Task: estimate the rev-vdW-DF2 result for the reaction Mo((CH3)3CN)2(C2H5)Cl* → Mo((CH3)3CN)2(C2H4)Cl* + H* on Mo(110) (remark: this method missed its lab check; a bond is so stretched that an adsorbate may be little more than its pieces).
Answer: activation energy from the adsorbed reactant 0.47 eV

Q: What does rev-vdW-DF2 give for the reaction CH3NC(CH2)O* → CH3NC(CH)O* + H* on Ru(10-11) (remark: this method missed its lab check)?
A: The activation energy from the adsorbed reactant is 0.52 eV.